DFT results

Crystal  Symmetry  System  Functional  Remark  Result
TiNbAlC  P-3m1  -  r2SCAN  -  density of electronic states g(E) within roughly 0.2 eV on either side of the Fermi level 0.285 states/eV per atom
In<sub>4</sub>GaAsBi<sub>4</sub>  Imm2, #44  in the In<sub>4</sub>GaAsSb<sub>4</sub> lattice  LDA  -  density of electronic states g(E) within roughly 0.2 eV on either side of the Fermi level 0.059 states/eV per atom
Si<sub>2</sub>CGe  Pmm2, #25  -2.25% strain along [010], no Poisson relaxation  LDA  -  density of electronic states g(E) within roughly 0.2 eV on either side of the Fermi level 0.185 states/eV per atom; Fermi-surface average of v<sub>F</sub> 5.306 10⁵ m/s
B<sub>2</sub>Al<sub>2</sub>P<sub>3</sub>Sb  R3m, #160  -  r2SCAN  -  density of electronic states g(E) within roughly 0.2 eV on either side of the Fermi level 0.214 states/eV per atom
PbSi6C  P3m1  -  HSE06  -  density of electronic states g(E) within roughly 0.2 eV on either side of the Fermi level 0.183 states/eV per atom
BaSrAg<sub>2</sub>Ga<sub>2</sub>  P-3m1, #164  -  HSE06  -  density of electronic states g(E) within roughly 0.2 eV on either side of the Fermi level 0.739 states/eV per atom
CrFe<sub>2</sub>ZnN  P4/mmm, #123  -  PBEsol  -  density of electronic states g(E) within roughly 0.2 eV on either side of the Fermi level 0.921 states/eV per atom; spin polarization near the Fermi level 3.35 %; Hill-averaged shear modulus G<sub>H</sub> 131.0 GPa; E<sub>Hill</sub> 324.3 GPa; elastic stiffness constant C<sub>11</sub> 381.3 GPa; elastic stiffness constant C<sub>12</sub> 73.00 GPa
rock-salt InN  Fm-3m, #225  [110]–[001] shear strain: +6.75%  vdW-DF3-opt2  -  density of electronic states g(E) within roughly 0.2 eV on either side of the Fermi level 0.057 states/eV per atom; E<sub>strained</sub> − E<sub>unstrained</sub> 21.77 meV/atom; shear stress σ<sub>s</sub> 8.089 GPa
Sn<sub>3</sub>SiGe<sub>4</sub>  Cm, #8  under 0.5 GPa pressure  r2SCAN  -  density of electronic states g(E) within roughly 0.2 eV on either side of the Fermi level 0.066 states/eV per atom
ReRh2  Cmcm  at 5 GPa  r2SCAN+SOC  -  density of electronic states g(E) within roughly 0.2 eV on either side of the Fermi level 0.604 states/eV per atom
Sn<sub>3</sub>Cu<sub>2</sub>In  P-6m2, #187  in the Ag<sub>3</sub>Cu<sub>2</sub>In lattice  r2SCAN  -  density of electronic states g(E) within roughly 0.2 eV on either side of the Fermi level 0.355 states/eV per atom; ħω_p (directional average) 9.011 eV; ħω_p,ab 10.01 eV; Drude plasma frequency for light polarized along c 6.589 eV; direction-averaged ρλ 7.995 10⁻¹⁶ Ω m²; in-plane ρ<sub>0</sub> × λ (⊥ c) 7.037 10⁻¹⁶ Ω m²
Ti3B4  Immm  -  PBEsol  -  density of electronic states g(E) within roughly 0.2 eV on either side of the Fermi level 0.346 states/eV per atom
WZnAl<sub>2</sub>  I-4m2, #119  -  LDA+SOC  -  density of electronic states g(E) within roughly 0.2 eV on either side of the Fermi level 0.132 states/eV per atom
Sr<sub>2</sub>CaAg<sub>3</sub>  P4/mmm, #123  -  BLYP  -  density of electronic states g(E) within roughly 0.2 eV on either side of the Fermi level 0.816 states/eV per atom
inverse perovskite Er<sub>3</sub>InN  -  -  LDA (VWN)  -  density of electronic states g(E) within roughly 0.2 eV on either side of the Fermi level 7.295 states/eV per atom; spin polarization near the Fermi level -95.18 %; highest spin magnetic moment among all atomic sites 2.520 Bohr magnetons
In2Au3Sb5  R3m  on the lattice of In2Ga3Sb5  r2SCAN  -  density of electronic states g(E) within roughly 0.2 eV on either side of the Fermi level 0.573 states/eV per atom
Re2SSeTe2  R3m  -  rVV10  -  density of electronic states g(E) within roughly 0.2 eV on either side of the Fermi level 0.900 states/eV per atom; spin polarization near the Fermi level 29.83 %; highest spin magnetic moment among all atomic sites 0.571 Bohr magnetons
TiPd4  I4/m  on the lattice of CrPd4  AM05  -  density of electronic states g(E) within roughly 0.2 eV on either side of the Fermi level 1.030 states/eV per atom
InAuSn  F-43m, #216  in the InNiSn lattice  LDA (VWN)  -  density of electronic states g(E) within roughly 0.2 eV on either side of the Fermi level 0.257 states/eV per atom; Fermi-surface average of v<sub>F</sub> 11.48 10⁵ m/s
Ru2RhAl3  Cmmm  on the lattice of Ru2NiAl3  OFR2  -  density of electronic states g(E) within roughly 0.2 eV on either side of the Fermi level 0.595 states/eV per atom
YNiGe  P4/nmm, #129  -  PBEsol  -  density of electronic states g(E) within roughly 0.2 eV on either side of the Fermi level 0.932 states/eV per atom; Hill-averaged shear modulus G<sub>H</sub> 50.32 GPa; E<sub>Hill</sub> 129.3 GPa; elastic stiffness constant C<sub>11</sub> 171.2 GPa; elastic stiffness constant C<sub>12</sub> 58.21 GPa; elastic stiffness constant C<sub>13</sub> 71.14 GPa
WCu  P4/mmm  -  SG4  -  density of electronic states g(E) within roughly 0.2 eV on either side of the Fermi level 0.839 states/eV per atom; Fermi-surface average of v<sub>F</sub> 4.841 10⁵ m/s; ħω_p (directional average) 7.190 eV; ħω_p,ab 7.972 eV; Drude plasma frequency for light polarized along c 5.287 eV; direction-averaged ρλ 6.104 10⁻¹⁶ Ω m²
MgZnSi  F-43m, #216  in the MgZnGa lattice  HSE06  -  density of electronic states g(E) within roughly 0.2 eV on either side of the Fermi level 0.149 states/eV per atom
Sn2InN  R3m  -  LAK  -  density of electronic states g(E) within roughly 0.2 eV on either side of the Fermi level 0.343 states/eV per atom; Fermi-surface average of v<sub>F</sub> 8.950 10⁵ m/s
Ca<sub>2</sub>ZnSi  Amm2, #38  -  SCAN  -  density of electronic states g(E) within roughly 0.2 eV on either side of the Fermi level 0.440 states/eV per atom; Fermi-surface average of v<sub>F</sub> 4.029 10⁵ m/s
Sn<sub>5</sub>Ge<sub>4</sub>Si  Imm2, #44  [001]–[100] shear strain: +2.25%  LDA  -  density of electronic states g(E) within roughly 0.2 eV on either side of the Fermi level 0.100 states/eV per atom; E<sub>strained</sub> − E<sub>unstrained</sub> 1.649 meV/atom; shear stress σ<sub>s</sub> 0.846 GPa
TaRuPt<sub>4</sub>  F-43m, #216  -  PBEsol  doubtful  density of electronic states g(E) within roughly 0.2 eV on either side of the Fermi level 0.724 states/eV per atom; highest spin magnetic moment among all atomic sites 1.073 Bohr magnetons
TaAlCo<sub>4</sub>  F-43m, #216  in the TaNiCo<sub>4</sub> lattice  r2SCAN  -  density of electronic states g(E) within roughly 0.2 eV on either side of the Fermi level 1.188 states/eV per atom
V2MoRu  P4/mmm  -  vdW-DF2  -  density of electronic states g(E) within roughly 0.2 eV on either side of the Fermi level 0.600 states/eV per atom; Fermi-surface average of v<sub>F</sub> 4.055 10⁵ m/s
WV<sub>2</sub>C<sub>2</sub>  R-3m, #166  -  vdW-DF3-opt1  -  density of electronic states g(E) within roughly 0.2 eV on either side of the Fermi level 0.729 states/eV per atom
VRe<sub>2</sub>  I4/mmm, #139  -  LDA  -  density of electronic states g(E) within roughly 0.2 eV on either side of the Fermi level 0.780 states/eV per atom; Fermi-surface average of v<sub>F</sub> 5.722 10⁵ m/s
La<sub>4</sub>Ti<sub>2</sub>MgZnN<sub>2</sub>  I4/mmm, #139  -  HSE06  -  density of electronic states g(E) within roughly 0.2 eV on either side of the Fermi level 0.527 states/eV per atom; spin polarization near the Fermi level 23.52 %; highest spin magnetic moment among all atomic sites 0.729 Bohr magnetons